Computed values

Mg6ZnO7 (R-3m) | PET-OMat-S (machine-learned potential) (remark: without LO-TO splitting) | highest phonon wavenumber at q = 0 (without LO–TO splitting): 660 cm⁻¹
K₂InBr₅ (C2) | HSEsol | theoretical min. direct gap: 3.954 eV
MgSc₂Ga (P4/mmm) | r2SCAN meta-GGA (remark: doubtful) | 300 K lattice-scattering resistivity in the basal plane: 38.90 μΩ·cm | c-axis electron-phonon resistivity at 300 K: 29.58 μΩ·cm | total EPC strength λ: 0.301 | conduction-electron mean free path at 300 K: 4.608 nm
TlLiZn₃O₄ (Cm) | r2SCAN+D4 | electron effective mass: 0.59 m_0
BeHgSi₂P₄ (I4̄) | r2SCAN meta-GGA (remark: doubtful) | lattice thermal conductivity in the c direction at 300 K: 14.39 W m-1 K-1
AgHgInS₃ (Cm) | HISS+SOC | theoretical E_g: 1.35 eV
ZnHgGe₂O₆ (R3) | mTASK | theoretical min. direct gap: 1.985 eV
AuAgBr₆ (P312) | DFT (PBEsol) (remark: without LO-TO splitting) | highest phonon wavenumber at q = 0 (without LO–TO splitting): 195 cm⁻¹
Ag₂Ni₃As (R3̄m) | DFT (PBEsol) | enthalpy of formation: -0.05 eV/atom
Cs₂NaRhCl₆ (P3̄m1) | PET-OMAD-S (machine-learned potential) | volume: 29.5 Å3/atom
Mg₂InRu₃Ir₃Sn₃ (Imm2) | DFT (PBEsol) | polycrystalline longitudinal sound velocity: 5.117 km/s | polycrystalline transverse sound velocity: 2.820 km/s | Θ_D (elastic): 373.6 K
LiTlGeF₆ (P312) | r2SCAN meta-GGA | theoretical E_g: 5.47 eV
Sr₃Sc₂O₆ (I4/mmm), +1.2% biaxial strain in the (001) plane | r2SCAN meta-GGA | lowest zone-centre optic mode frequency (negative when imaginary): 61.61 cm⁻¹ | mean electronic dielectric constant ε_∞: 3.723 | directionally averaged long-wavelength refractive index: 1.930 | birefringence Δn (n_e − n_o): -0.006
HfSn₂O₆ (R3̄), at 2 GPa | rVV10 | theoretical E_g: 1.77 eV
Sr₂Sb (I4/mmm) | GAM | theoretical E_g: 0.00 eV
Ga2IBr (C2/m) | optPBE-vdW (remark: doubtful: the gap is so narrow that the bands may be inverted) | reciprocal of the direction-averaged inverse hole effective mass: 0.100 m_0
SrCd₂F₆ (P3̄1m) | SOGGA | static dielectric constant κ: 7.8
Cs3TaO2S2 (Imm2), at 1 GPa | DFT (PBEsol) (remark: without LO-TO splitting) | highest phonon wavenumber at q = 0 (without LO–TO splitting): 844 cm⁻¹
TaWNiCu (Pmmm) | r2SCAN meta-GGA | lowest zone-centre optic mode frequency (negative when imaginary): 106.9 cm⁻¹
LaHBrI (R3m) | rVV10 (remark: without LO-TO splitting) | highest phonon wavenumber at q = 0 (without LO–TO splitting): 931 cm⁻¹
Sb2O5 (Fdd2), -2% biaxial strain in the (001) plane | r2SCAN meta-GGA (remark: without LO-TO splitting) | highest phonon wavenumber at q = 0 (without LO–TO splitting): 902 cm⁻¹
Ag₆TeS₆ (R3̄m) | SevenNet-0 (machine-learned potential) | G_H: 6.75 GPa | E_VRH: 19.37 GPa | isotropic Poisson ratio (VRH): 0.435 | polycrystalline longitudinal sound velocity: 3.233 km/s | polycrystalline transverse sound velocity: 1.095 km/s | Θ_D (elastic): 132.4 K
Pd₂CuAl₄ (P4/mmm) | PET-MAD-S 1.6 (machine-learned potential) (remark: without LO-TO splitting) | highest phonon wavenumber at q = 0 (without LO–TO splitting): 327 cm⁻¹
Ge₃S₅Se (R3) | r2SCAN+rVV10 | volume: 20.4 Å3/atom
LaInSi₂ (P3̄m1), -4.5% biaxial strain in the (11-20) plane | HSE06 hybrid DFT (remark: without LO-TO splitting) | highest phonon wavenumber at q = 0 (without LO–TO splitting): 357 cm⁻¹
TiPdAu (I4mm), -1% biaxial strain in the (110) plane | r2SCAN meta-GGA | volume: 15.7 Å3/atom
Ti3ZrC2As2 (P3m1) | r2SCAN meta-GGA | density of states N(E) averaged over approximately E_F ± 0.2 eV: 0.639 states/eV per atom
CdZn2Se2S (Cc) | DFT-LDA | electron effective mass: 0.08 m_0
NbMn₄Cd (F4̄3m) | HSE06 hybrid DFT | density of states N(E) averaged over approximately E_F ± 0.2 eV: 0.370 states/eV per atom | spin polarization near the Fermi level: 37.52 % | largest on-site spin moment: 4.067 Bohr magnetons
SrAlF₆ (Fm3̄m) | TPSS | density of states N(E) averaged over approximately E_F ± 0.2 eV: 1.702 states/eV per atom
MgCd₂ZnS₄ (R3m) | DFT (PBEsol) | electron effective mass: 0.16 m_0
MnRhPtAl (F4̄3m) | r2SCAN meta-GGA | volume: 14.1 Å3/atom